Simulation summary

r²SCAN+SOC predicts that HgCu$_4$ (I4/m) ([110] axis strained uniaxially by +2%) has a computed VBM–CBM gap of 0.0 eV.
BEEF-vdW gives ordered Mg$_{0.5}$Zn$_{0.5}$Se$_{0.5}$Te$_{0.5}$ (R3m) a computed VBM–CBM gap of 1.5 eV.